* a free-standing (112) film of 8 cation layers cut from tetragonal (P42/nmc) Hf0.5Zr0.5O2, indexed on a 3.6 × 3.6 × 5.2 Å cell, Hf and Zr in alternate planes, with 1 × (O added as a peroxide) on each face per 37 Å² cell: r2SCAN on r2SCAN+rVV10 geometries (remark: not checked against measurements; rough, as the bare film leaves this phase) energy of the peroxide-bearing film minus that of the bare film and the O2 consumed, per added O -0.078 eV
* Pca2_1 ZrO2 (001) slab in vacuum (6 cation layers), bulk P ∥ c, 1×2 cell, 1 × [OH⁻(ads) on the +P face, H⁺(ads) on the −P face] per 53 Å² cell: r2SCAN+rVV10 (remark: not checked against measurements; includes the effect of the field from its faces' net charge; rough, as the bare film leaves this phase) E(products) − E(reactants) per pair of charges put on the faces when the bare slab takes up H2O -1.370 eV
* a free-standing (001) film of 2 cation layers cut from tetragonal (P42/nmc) HfO2, indexed on a 3.6 × 3.6 × 5.2 Å cell, with 2 × (O replaced by 2 F) on each face per 25 Å² cell: r2SCAN on r2SCAN+rVV10 geometries (remark: not checked against measurements; the film left that phase as it relaxed, and what it became depends on the search; the bare film was held to its symmetry) E_sub per substitution of 2 F for one O on the pristine slab, using HF and producing H2O (negative when energetically favoured) -2.333 eV
* free-standing (0001) film of 4 cation layers cut from hexagonal (P-3m1) La2O3, indexed with a = 3.9 Å, b = 3.9 Å, c = 6.1 Å, (2×2) slab, each surface with 7 adsorbed H2O per 53 Å²: one-shot HSE06 on r2SCAN+rVV10 orbitals and geometries (remark: the same calculation in r2SCAN+rVV10 missed its lab check; the film left that phase as it relaxed, and what it became depends on the search; the phase may yet survive in DFT) E_ads per H2O on the clean slab (negative if exothermic) -0.921 eV